Calculated properties

PBEsol gives neutral Pt on the Ni site (next to 5 Ni, 5 Pd and 1 Pt) in Ni3PdPt in #12 (30-atom host supercell) a near-Fermi-level density of states (DOS, window half-width ≈ 0.4 eV) of 1.464 states/eV per atom, a spin polarization near the Fermi level of -48.79 %, a cell spin magnetic moment of 16.02 μB and a maximum local spin moment of 0.806 μB.
SOGGA predicts that a neutral Ga-on-Ti antisite in TiZnGa in P-6m2 (36-atom cell) has a near-Fermi-level density of states (DOS, window half-width ≈ 0.4 eV) of 0.487 states/eV per atom.
rVV10 predicts that Sn3Te4 in #166 has a near-Fermi-level density of states (DOS, window half-width ≈ 0.4 eV) of 0.553 states/eV per atom.
PBEsol predicts that a neutral In monovacancy in Al2InY5 in #69 (32-atom host supercell) has a near-Fermi-level density of states (DOS, window half-width ≈ 0.4 eV) of 1.211 states/eV per atom.
r²SCAN predicts that Se incorporated on the Te sublattice (8-fold site) in GeNi6Te2 in #107 (1 in every 8 substituted) has a near-Fermi-level density of states (DOS, window half-width ≈ 0.4 eV) of 0.646 states/eV per atom.
HSE06 gives LaMn4Sn4Y2 in #71 a near-Fermi-level density of states (DOS, window half-width ≈ 0.4 eV) of 0.428 states/eV per atom, a spin polarization near the Fermi level of -60.71 % and a maximum local spin moment of 4.339 μB.
PBEsol gives Al3IrNiPdZr3 in #174 a near-Fermi-level density of states (DOS, window half-width ≈ 0.4 eV) of 0.480 states/eV per atom and a mixing enthalpy with respect to P-62m Zr3Ir2PdAl3 and P-62m Zr3Ni2PdAl3 of -5.619 meV/atom.
LDA predicts that neutral N in an interstitial position in Sb5Sc8Sn in #82 (28-atom host supercell) has a near-Fermi-level density of states (DOS, window half-width ≈ 0.4 eV) of 0.833 states/eV per atom.
PBEsol predicts that Ni incorporated on the Zn sublattice (site 1 of 4) in AgIr2Zn9 in #123 (1 in every 36 substituted) has a near-Fermi-level density of states (DOS, window half-width ≈ 0.4 eV) of 0.308 states/eV per atom.
PBEsol gives Ti6Ir7Al16 in Fm-3m a near-Fermi-level density of states (DOS, window half-width ≈ 0.4 eV) of 0.549 states/eV per atom.
PBEsol predicts that a neutral As monovacancy in AsPt in #164 (36-atom host supercell) has a near-Fermi-level density of states (DOS, window half-width ≈ 0.4 eV) of 0.415 states/eV per atom.
SG4 gives Hg incorporated on the Al sublattice in AlPdPt in #62 (1 in every 8 substituted) a near-Fermi-level density of states (DOS, window half-width ≈ 0.4 eV) of 0.360 states/eV per atom.